Simulation summary

## NaY<sub>2</sub>CuS<sub>4</sub> (Cmcm)
HSE results
calculated energy gap: 1.90 eV

## Bi<sub>3</sub>O<sub>3</sub>(OH)Cl<sub>2</sub> (P1)
G0W0 with spin-orbit coupling results
calculated energy gap: 3.89 eV